{"compound": "La₃In₂Ga", "space_group": "P3̄m1", "method": "r2SCAN+SOC", "density of states within about 0.2 eV of the Fermi energy [states/eV per atom]": 0.458}
{"compound": "Ga₂AlNP₂", "space_group": "I4̄m2", "method": "PET-OMAD-S (machine-learned potential)", "volume [Å3/atom]": 17}
{"compound": "VMnGa", "space_group": "I4mm", "system": "-1.5% uniaxial strain parallel to [001]", "method": "DFT-LDA", "density of states within about 0.2 eV of the Fermi energy [states/eV per atom]": 1.032, "average band velocity magnitude at E_F [10⁵ m/s]": 2.128, "strain energy [meV/atom]": 1.980, "axial stress under uniaxial loading (tensile positive) [GPa]": -3.262}
{"compound": "barium hexafluorostannate", "space_group": "Fm3̄m", "method": "DD-r2SCANH+SOC", "calculated lowest direct band-gap energy E_dir [eV]": 12.88}
{"compound": "Ti₃Ag₂Ga", "space_group": "P4/mmm", "method": "PET-OMAD-S (machine-learned potential)", "lowest optical phonon frequency at Γ (imaginary shown as negative) [cm-1]": 74.80}
{"compound": "Pt₄InGa₃Ge₄", "space_group": "P4̄3m", "method": "mBEEF", "formation energy [eV per atom]": -0.6}
{"compound": "Rh₅Cu", "space_group": "P4/mmm", "method": "DFT (PBEsol)", "formation energy [eV per atom]": 0.0}
{"compound": "Ca₂RhPt₃", "space_group": "R3̄m", "method": "HISS", "remark": "without LO-TO splitting", "highest optical phonon frequency at Γ [cm-1]": 240}
{"compound": "LuZnPO", "space_group": "R3̄m", "system": "uniaxial ε_[11̄00] = -2.4%, ε_⊥ = 0", "method": "DFT (PBEsol)", "remark": "doubtful", "static dielectric constant": 18}
{"compound": "Na₃Ag₃Sb₂", "space_group": "R3̄m", "method": "WC", "calculated E_gap [eV]": 0.2}
{"compound": "In5N2PSbAs", "space_group": "Cm", "method": "DFT (PBEsol)", "density of states within about 0.4 eV of the Fermi energy [states/eV per atom]": 0.152, "maximum phonon frequency at Γ (simulation cell) [cm-1]": 476.3, "mixing energy relative to In₅N₂PAs₂ and In₅N₂PSb₂ in the Imm2 structure [meV/atom]": 1.239}
{"compound": "In₅NAs₃Sb", "space_group": "R3m", "system": "under an applied pressure of 0.5 GPa", "method": "SevenNet-0 (machine-learned potential)", "lowest optical phonon frequency at Γ (imaginary shown as negative) [cm-1]": 19.06}